First-principles data

At the HSE06 level, a neutral Al vacancy in HfPtAl in P31m (27-atom cell, from the pure elements) (remark: doubtful: it includes the strain energy of another functional's geometry) shows a defect formation enthalpy ΔH_f of 2.8 eV.